compound; functional; remark; result
aluminum arsenide/Zn0.25Mg0.75S0.6875Se0.3125 heterostructure, pseudomorphic on GaAs(110); HSE06+SOC; -; "valence band offset of AlAs with respect to Zn0.25Mg0.75S0.6875Se0.3125 1.594 eV; calculated band gap of AlAs 1.969 eV; calculated band gap of Zn0.25Mg0.75S0.6875Se0.3125 3.641 eV"
Pm-3m PdCu3(111) on P-3m1 CaCd2Sb2(0001); r2SCAN+rVV10; this method failed a lab check: work of separation; interface separation energy 1.71 J/m^2
zinc oxide (0001) covered by LaIr2; r2SCAN meta-GGA; -; interfacial energy σ -2.16 J/m^2
film of Cm ScAl3N4(010) [wurtzite (11-20)] on Pca21 Bi2MoO6(120); r2SCAN+rVV10 with HSE06 band edges; -; "valence band offset of ScAl3N4 with respect to Bi2MoO6 0.98 eV; conduction band offset of ScAl3N4 with respect to Bi2MoO6 2.98 eV"